Computed values

Calculations on a (11-20)-oriented surface of AlGaNP (#156) (5.2 Å thick layer) with PET-OMat-S (machine-learned potential) yield a surface energy of 0.6 J/m2. Calculations on a (010)-oriented surface of Ge2Sc2SeTe4 (#8) (11.5 Å thick layer) with DFT (r2SCAN) yield a surface energy of 0.2 J/m2. Calculations on the (001) surface of CuAuSn (I4/mmm) (13.0 Å film) with WC (remark: doubtful: it includes the strain energy of another functional's geometry) yield a surface energy of 0.8 J/m2. Calculations on a (100)-oriented surface of AlGaInSb3 (#44) (6.7 Å thick layer) with PET-OMat-S (machine-learned potential) yield a surface energy of 0.4 J/m2.